- CuNiGe2O6 [C2/c]: r2SCAN+U elastic constant (C11) 213 GPa, elastic constant (C12) 85.2 GPa, elastic constant (C13) 74.6 GPa, elastic constant (C22) 185 GPa, elastic constant (C23) 108 GPa, elastic constant (C33) 268 GPa
- Ag3Zn7Ga [P3m1]: r²SCAN nearest neighbours (Zn–Zn) 2.71 Å, nearest neighbours (Ag–Zn) 2.73 Å, nearest neighbours (Ag–Ga) 2.75 Å
- CrCoIr3 [P-1], 193Ir Mössbauer spectroscopy: r²SCAN mean isomer shift against Ir metal 0.72 mm/s
- Al2AmTe4 [P4/nbm]: r2SCAN+rVV10 mean Bader charge (Al) 1.99 e, mean Bader charge (Am) 1.36 e, mean Bader charge (Te) -1.33 e